DFT results

1. AgInSe2 (silver indium selenide) in P3m1, No. 156, (11-20) surface plane, top layer AgInSe2, then AgInSe2: r2SCAN+rVV10 isotropic surface stress f (tensile positive) 1.0 N/m
2. Pt6B in C2/c, No. 15, (010) surface plane, top layer a half layer of Pt, then 2 Pt: r2SCAN meta-GGA isotropic surface stress f (tensile positive) 2.0 N/m
3. AuHf in P4/nmm, No. 129, (100) surface plane, top layer AuHf, then AuHf: r2SCAN meta-GGA isotropic surface stress f (tensile positive) 1.6 N/m
4. Ca2PdZn2 in Immm, (011) surface, ending in Ca over Zn: r2SCAN meta-GGA isotropic surface stress f (tensile positive) 1.5 N/m
5. La3ONSe2 in C2/m, No. 12, (20-1) surface plane, top layer O, then La: r2SCAN meta-GGA isotropic surface stress f (tensile positive) 0.9 N/m
6. Sn3HgSbP in P21/m, No. 11, (100) surface plane, top layer Sn, then Hg: r2SCAN+rVV10 isotropic surface stress f (tensile positive) -0.4 N/m
7. RhLaSi3 in I4mm, No. 107, (100) surface plane, top layer RhLaSi3, then RhLaSi3: r2SCAN meta-GGA isotropic surface stress f (tensile positive) 2.2 N/m
8. YPtSb in F-43m, (100) surface, ending in half a plane of Pt over YSb: r2SCAN meta-GGA isotropic surface stress f (tensile positive) 0.2 N/m
9. Ga2Al3O8 in C2/m, (111) surface, ending in O over O and Al: r2SCAN meta-GGA isotropic surface stress f (tensile positive) 1.5 N/m
10. Ca3Ga2As4 in Pnnm, (100) surface, ending in half a plane of Ca over Ga: r2SCAN meta-GGA isotropic surface stress f (tensile positive) 0.4 N/m
11. SnBaO2 in P21/c, No. 14, (010) surface plane, top layer BaSnO, then O: r2SCAN meta-GGA isotropic surface stress f (tensile positive) 0.6 N/m
12. A15 GaNb3 in Pm-3n, No. 223, (100) surface plane, top layer a half layer of Nb, then Nb2Ga: r2SCAN meta-GGA isotropic surface stress f (tensile positive) 2.2 N/m
13. Ruddlesden–Popper bilayer strontium ruthenate in I4/mmm, No. 139, (103) surface plane, top layer a half layer of O, then Sr: r2SCAN meta-GGA isotropic surface stress f (tensile positive) 0.5 N/m
14. TlAgTe in Pnma, (101) surface, ending in Tl over Tl and Te: r2SCAN+rVV10 isotropic surface stress f (tensile positive) 0.3 N/m
15. YNb2Al4 in I4/mmm, (100) surface, ending in 2 Al over YNb2: r2SCAN meta-GGA isotropic surface stress f (tensile positive) 2.9 N/m
16. MnHoSi in Pnma, No. 62, (100) surface plane, top layer Si, then Mn: r2SCAN meta-GGA isotropic surface stress f (tensile positive) 0.3 N/m
17. AuAgP3 in C2/m, No. 12, (001) surface plane, top layer a half layer of Ag, then P: r2SCAN meta-GGA isotropic surface stress f (tensile positive) 0.5 N/m
18. Al3CuAs2Se2 in P-4m2, No. 115, (001) surface plane, top layer a half layer of Cu, then Se: r2SCAN meta-GGA isotropic surface stress f (tensile positive) 0.0 N/m
19. Ag2PO3F (silver monofluorophosphate) in C2/c, No. 15, (001) surface plane, top layer a half layer of Ag, then F: r2SCAN meta-GGA isotropic surface stress f (tensile positive) -0.3 N/m
20. fcc neptunium dihydride, (110) surface plane, top layer NpH2, then NpH2: r2SCAN meta-GGA isotropic surface stress f (tensile positive) 0.2 N/m
21. rock-salt indium monotelluride, (110) surface plane, top layer a half layer of InTe, then InTe: r2SCAN+rVV10 isotropic surface stress f (tensile positive) 0.8 N/m
22. Ba3Ru2O9 in R-3c, (10-11) surface, ending in O (out of BaO2) over BaO (out of BaO2) and O: r2SCAN meta-GGA isotropic surface stress f (tensile positive) 0.6 N/m
23. Os2Sm in P63/mmc, No. 194, (10-10) surface plane, top layer Sm2Os, then 2 Os: r2SCAN meta-GGA isotropic surface stress f (tensile positive) 4.3 N/m
24. Cu2Pd3Ba in P6/mmm, No. 191, (0001) surface plane, top layer a half layer of BaCu2, then 3 Pd: r2SCAN meta-GGA isotropic surface stress f (tensile positive) 1.2 N/m
25. YbNi in Pnma, (001) surface, ending in YbNi over YbNi: r2SCAN meta-GGA isotropic surface stress f (tensile positive) 0.8 N/m
26. In4NiLa in Cmcm, No. 63, (112) surface plane, top layer In, then Ni: r2SCAN meta-GGA isotropic surface stress f (tensile positive) 1.4 N/m
27. Y3Co2Ge3 in Cmcm, (010) surface, ending in 2 Y over 2 Ge: r2SCAN meta-GGA isotropic surface stress f (tensile positive) 1.2 N/m
28. Au3YCa2 in Cmmm, No. 65, (130) surface plane, top layer a half layer of Au, then Au and Ca2Y: r2SCAN meta-GGA isotropic surface stress f (tensile positive) 0.0 N/m
29. Sr3CoC3N3 in P63/m, No. 176, (10-10) surface plane, top layer N, then Sr: r2SCAN meta-GGA isotropic surface stress f (tensile positive) 0.5 N/m
30. NbPrNaKO5 in P4/nmm, No. 129, (101) surface plane, top layer Na, then 2 O: r2SCAN meta-GGA isotropic surface stress f (tensile positive) 0.1 N/m
31. C14 Al2Hf, (10-10) surface plane, top layer Hf2Al, then 2 Al: r2SCAN meta-GGA isotropic surface stress f (tensile positive) 2.0 N/m
32. MgTi2P3O12 in R-3c, No. 167, (11-26) surface plane, top layer O, then O and 4 O: r2SCAN meta-GGA isotropic surface stress f (tensile positive) 2.3 N/m